compound & symmetry & case & theory & DOS near E$_F$ (about ±0.4 eV) [states/eV per atom] \\
\hline
TaNbRu$_6$ & I4/mmm & neutral niobium-site vacancy, supercell of 32 atoms & PBEsol & 1.162 \\